First-principles data

Calculations on ordered Ba0.5Ca0.5ZnGe (P-3m1) with r2SCAN yield an absorption of a small sphere in water (400 to 700 nm) of 16 μm²/μm³ and an absorption of a small sphere in water (700 to 1350 nm) of 2.7 μm²/μm³. Calculations on La2Au2Sb (P4/mbm) with r²SCAN+rVV10 yield an absorption of a small sphere in water (400 to 700 nm) of 17 μm²/μm³ and an absorption of a small sphere in water (700 to 1350 nm) of 5.5 μm²/μm³. With r2SCAN, we obtain for LaRh3Sb (Cmcm) an absorption of a small sphere in water (400 to 700 nm) of 14 μm²/μm³ and an absorption of a small sphere in water (700 to 1350 nm) of 5.0 μm²/μm³. With r2SCAN, we obtain for Ca3Ga4Ge4 (C2/m) an absorption of a small sphere in water (400 to 700 nm) of 11 μm²/μm³ and an absorption of a small sphere in water (700 to 1350 nm) of 4.9 μm²/μm³. With r2SCAN, we obtain for Ag8Ga6Sn (R-3) an absorption of a small sphere in water (400 to 700 nm) of 10 μm²/μm³ and an absorption of a small sphere in water (700 to 1350 nm) of 2.1 μm²/μm³. With r²SCAN+rVV10, we obtain for BaInSb (Pnma) an absorption of a small sphere in water (400 to 700 nm) of 12 μm²/μm³ and an absorption of a small sphere in water (700 to 1350 nm) of 4.0 μm²/μm³. Calculations on Nb3C2 (R-3c) with r2SCAN yield an absorption of a small sphere in water (400 to 700 nm) of 13 μm²/μm³ and an absorption of a small sphere in water (700 to 1350 nm) of 4.1 μm²/μm³. Calculations on Ti2RhZn (P4/mmm) with r2SCAN yield an absorption of a small sphere in water (400 to 700 nm) of 16 μm²/μm³ and an absorption of a small sphere in water (700 to 1350 nm) of 4.3 μm²/μm³.